Calculated properties

Within LAK on r²SCAN geometries, a Zn atom (bonded to 4 O at 1.97 to 2.05 Å) in amorphous InGaZnO4 (cooled at 3 K/ps) (defect-free, quenched sample 3) (remark: such values missed their lab check; a learned potential made the glass) is found to have a QCC C_Q for Zn-67 of -17.5 MHz.
An In atom (bonded to 5 O; 3.39 Å from the defect) at an O vacancy (charge +2; the missing O was bonded to 2 In, 1 Ga and 1 Zn; nearest metals Ga at 2.1 Å, Zn at 2.4 Å, In at 2.4 Å, In at 2.6 Å and Ga at 3.2 Å) in a-InGaZnO (In:Ga:Zn = 2:1:2) was studied in r2SCAN (remark: not checked against measurements; a learned potential made the glass; without the cell's charged background, about 0.2 eV higher per unit of positive charge; with the core hole its sign may differ), where its initial-state In 1s core-level binding energy shift relative to the In average in the defect-free film equals -0.12 eV and its initial-state In 1s core-level binding energy shift relative to the same atom in the defect-free structure equals 0.02 eV.